PBEsol + transition-state theory with r²SCAN vibrations run on monoclinic CuAl in C2/m, copper-on-aluminum-site plus aluminum monovacancy pair, cell_angle_beta 125 (remark: the same calculation in r2SCAN missed its lab check on diffusion in compounds; its lowest form is Cu vacancy plus 2 × Cu on Al's site; a lower path may exist) finished: log10 D_d ∥ a (defect diffusivity in cm²/s, T = 300 °C) = -14.9
ωB97M(2) with measured sublimation enthalpies run on reaction Ru(cymene)(chd)(g) + 32 H2O(g) → Ru(s) + 16 CO2(g) + 43 H2(g), chd: 1,3-cyclohexadiene, cymene: p-cymene (remark: the same calculation in ωB97M-V missed its lab check) finished: reaction enthalpy at 298 K = 13.90 eV
ωB97M-V//ωB97X-D3(BJ) run on gaseous V(O)H⁻, quartet, anion of: hydridooxovanadium (remark: the doublet is spin-contaminated, so the true gap may differ much) finished: doublet-state electronic energy with respect to the quartet state = 0.30 eV
r²SCAN+rVV10 run on P21/c ZrO2 co-doped with 3.12% Gd on the cation sublattice and 1.56% F on the anion sublattice, zero pressure, one Zr31GdO63F SQS finished: effective CN of Gd = 6.9, average bond length of Gd = 2.273 Å, effective CN of Zr = 6.7, average bond length of Zr = 2.143 Å, effective CN of O = 3.4, average bond length of O = 2.146 Å
PBEsol ΔSCF on r²SCAN+rVV10 geometries run on hydroxylated monoclinic ZrO2 (-111) facet with 4.5 μ-OH groups per nm², C atom (bonded to O and Mo; one of 6 alike) of intact adsorbed Mo(CO)6, surface coverage 0.75 nm⁻² (remark: not checked against measurements; less sure, as electrons probably drifted into a level that the hole pulls down) finished: core-level C 1s binding-energy shift (relative to C bonded to O and Mo in gaseous hexacarbonylmolybdenum) = -0.67 eV
LAK on r²SCAN geometries run on In-Ga-Zn oxide (amorphous, 2:1:1 metal atomic ratio), Zn atom (bonded to 5 O; 3.48 Å from the defect) at an O vacancy holding one H (charge -1; as H on metal; the missing O was bonded to 1 In, 1 Ga and 1 Zn; nearest metals Zn at 1.9 Å, In at 2.2 Å, Ga at 2.4 Å, Ga at 3.0 Å and Ga at 3.4 Å) (remark: such values missed their lab check; a learned potential made the glass; metals trap two of the electrons, and in HSE06 such forms are almost never as stable as charge +1; includes a lasting rearrangement of the glass) finished: C_Q (e²qQ/h) of ⁶⁷Zn = -11.7 MHz
optB88-vdW//rev-vdW-DF2 run on CH2CO adsorbed on Mo(111) (remark: the same calculation in rev-vdW-DF2 missed its lab check on binding energies) finished: adsorption Gibbs free energy ΔG_ads(T, p) at T = 200 °C and p = 10 Pa, harmonic approximation = -1.36 eV, adsorption Gibbs free energy ΔG_ads(T, p) at T = 300 °C and p = 10 Pa, harmonic approximation = -1.10 eV, adsorption Gibbs free energy ΔG_ads(T, p) at T = 400 °C and p = 10 Pa, harmonic approximation = -0.83 eV
LC-ωPBE-D3(BJ)/SMD//B3LYP-D4 run on the aqueous oxidation of the Si-Si bond of Si(SiH3)2(OH)-SiH3 (a cluster model of silicon) by ClO⁻, 3 further explicit waters, etchant at 1 mol/L, multistep oxidation (remark: this method missed its lab check; the change with temperature is unreliable) finished: per-bond log10 TST rate (rate in s⁻¹) for 1 M etchant at T = 80 °C = 1.4